First-principles data

MgZnScAs2 [P3m1] / SG4 (remark: doubtful: it includes the strain energy of another functional's geometry) / ΔE_mix vs. P-3m1 Mg2ScAs2 and P-3m1 Zn2ScAs2 -3.647 meV atom⁻¹